amorphous indium gallium zinc oxide with an atomic ratio of In:Ga:Zn = 1:4:1, Ga atom (bonded to 5 O and 1 H; to 6 O without the defect; 1.93 Å from the defect) at an O vacancy holding one H (charge -1; as H on metal; the missing O was bonded to 1 In and 3 Ga; nearest metals Ga at 1.8 Å, Ga at 2.0 Å, In at 2.5 Å, Ga at 2.5 Å and Ga at 3.1 Å); HSE06 on r2SCAN geometries (remark: such values missed their lab check; a learned potential made the glass; metals trap two of the electrons, and in HSE06 such forms are almost never as stable as charge +1); ⁷¹Ga NMR quadrupolar coupling parameter C_Q: -9.7 MHz
diffusion of the pair of substitutional Al and a vacancy on Si sites in bulk fluorite CoSi2; RPBE (remark: not checked against measurements); migration energy (Em): 1.76 eV
the reaction RuCl2(CO)3* → RuCl2(CO)2* + CO* on Ru/Si-terminated CsCl-type RuSi(110) precovered with 16.5 Ru per nm², 0.97 nm² cell; rev-vdW-DF2 (remark: the surface itself rearranges; the program warned about an electronic state); TS Ru···C distance (bond cleavage): 2.66 angstrom; magnitude of the TS imaginary frequency with the slab atoms held fixed: 178 cm-1; net atomic Bader charges summed over the adsorbate in the transition state: -1.63 e; ZPE correction to Ea,fwd: -0.02 eV
metal–insulator–metal stack of o-Hf0.5Zr0.5O2 with W(001) as both electrodes, W atom (bonded to 8 W at 2.51 to 3.32 Å and 2 Hf at 3.04 to 3.53 Å; 2.0 Å from the defect's centre; in the electrode's outer plane that the polarization points towards) at an O vacancy (2.0 Å into the orthorhombic Hf0.5Zr0.5O2 from the electrode's outer plane that the polarization points towards) in a stack; PBEsol ΔSCF on r2SCAN geometries (remark: atoms' shifts narrowly missed their lab check; one small model of the interface); W 4f7/2 BE (vs. EF, calibrated to one measured line): 30.76 eV; EB(W 4f) − mean EB(W 4f, defect-free electrode interior): -0.27 eV; W 4f initial-state shift with respect to the average binding energy in the electrode interior of the defect-free stack: -0.10 eV; final-state shift ΔE_final(W 4f) from the defect-free electrode-interior average: -0.17 eV
5-layer stack of InSe in AbbA CaaC AbbA BccB CaaC stacking, stacking listed bottom to top, anions in uppercase; LDA (remark: not checked against measurements); difference in mean electrostatic potential at the atomic sites (layer 2 minus layer 1, counted from the bottom): 39.3 mV; difference in mean electrostatic potential at the atomic sites (layer 3 minus layer 2, counted from the bottom): -11.5 mV; difference in mean electrostatic potential at the atomic sites (layer 4 minus layer 3, counted from the bottom): -13.8 mV; difference in mean electrostatic potential at the atomic sites (layer 5 minus layer 4, counted from the bottom): -33.8 mV
amorphous GeSe2 network, reaction Ge-Se + NH3 → Ge-NH2 + H-Se of one molecule with one Ge-Se bond, for the bond that gave the lowest TS in the search; r2SCAN on r2SCAN+rVV10 geometries (remark: barely checked against measurements; a learned potential made the glass; probably about 0.2 eV too low, to judge by coupled cluster on molecules; a higher saddle may lie on the way); activation energy Ea from the lowest-energy pre-reaction state at the bond: 0.78 eV
monoclinic HfO2(-111) hydroxylated to 2.3 bridged and 2.3 terminal OH groups/nm², surface Hf atom (bonded to 6 O, and to O of the adsorbate; 1.6 Å below the adsorbate-free surface's top heavy atom) beside the adsorbed product of the step O-Sn(NMe2)3* + H2O → O-Sn(NMe2)2(OH)* + HNMe2 (earlier: Sn(NMe2)4 binds at O-H and loses NMe2 as HNMe2), θ = 0.76 nm⁻²; HSE06 ΔSCF on r2SCAN+rVV10 geometries (remark: its lab check passed, but had no case like this; its calibration, in a metal, may not carry over; the product may have lower forms; less sure for a transition metal in a compound); binding energy Eb of the hafnium 4f7/2 level with respect to the vacuum level of the surface without adsorbates (calibrated to one measured line): 21.52 eV
vapor-phase oxidative addition (OA) step Pt(CH3)2(CO)2 + N2H4 → Pt(CH3)2(NH2)2(CO)2; ωB97X-D3(BJ); distance between the formerly bonded N atoms in the product: 2.79 angstrom; Mayer bond order between the formerly bonded N atoms in the product: 0.00; d(Pt-N), shorter new bond, product: 2.02 angstrom; Pt-N Mayer bond order of the shorter new bond in the product: 0.92; platinum–nitrogen separation, longer new bond in the product: 2.11 angstrom; product Pt-N Mayer bond order, longer of the new bonds: 0.69
monoclinic ZrO2 (P21/c), Pd on Zr's site, net spin 1 μB at charge -1 and 0 μB at charge -2, in a metastable form at charge -1; r²SCAN (remark: the host also self-traps holes; such energies were too low in their lab check); vertical emission energy for recombination of a valence band hole with the defect in charge state -2: 0.53 eV; vertical excitation energy from the VBM to the defect level, initial charge state -1: 2.82 eV
solution-phase equilibrium C6H5O3⁻ + [Cu(H2O)6]²⁺ ⇌ [Cu(C6H5O3)(H2O)4]⁺ + 2 H2O (solvent: water), ligand, in any protonation state: maltolate; ωB97M-V/SMD//B3LYP-D4 with 12 explicit outer waters (remark: this method missed its lab check; the method's mean absolute error on like measurements is 2.5 log units); log K for binding at 25 °C: 11.5; standard Gibbs energy of reaction (ΔrG°) at 25 °C: -65.7 kJ/mol
interstitial O in amorphous Ga-Zn-O with an Ga/Zn atomic ratio of 5/1, at a site where it rests at charge 0 as a peroxide ion, with O bonded to Ga at 1.90 Å, Ga at 2.23 Å, Zn at 2.36 Å, and O bonded to Ga at 1.96 Å, Ga at 2.08 Å, Fermi level at the conduction band minimum, against ½O2; HISS (remark: a learned potential made the glass; not checked against measurements, and a related check on crystals missed; one site in one model; a lower form exists); energy of formation for charge state -2: -3.39 eV
Si(111), with one OH on each top Si atom, ordered monolayer of the aminosilane C16H37NSi (O-H* + R-SiMe2(NMe2) → O-SiMe2R* + HNMe2, R = dodecyl), 3.13 molecules per nm², 2 per cell; rev-vdW-DF2 (remark: not checked against measurements; includes a rearrangement of the surface); reaction energy per molecule relative to the uncoated surface and gas-phase molecules (negative = favorable): -1.28 eV; area-normalised energy of reaction between the uncoated substrate and the vapour (negative when exothermic): -4.0 eV/nm²